DFT results

The reaction Si-C + H2O → Si-OH + H-C of one molecule with one Si-C bond in organosilicate glass (SiCOH) with 25% of its bridges as Si-CH$_{2}$-Si (Si$_{32}$C$_{16}$O$_{48}$H$_{32}$ model) (single site chosen for a low-energy transition state: bond length 1.86 Å, Si under attack with 3 O and 1 C neighbors, departing C with 2 H and 2 Si neighbors and angles to the bond of 110°, 110° and 112°) was studied in r²SCAN on r²SCAN+rVV10 geometries (remark: barely checked against measurements; the glass is a bond-switching model; probably about 0.2 eV too low, to judge by coupled cluster on molecules), where its saddle-point energy (isolated molecule + pristine glass taken as zero) equals 1.65 eV and its activation barrier ΔE‡ referenced to the molecule's most stable precursor state at the bond equals 2.02 eV.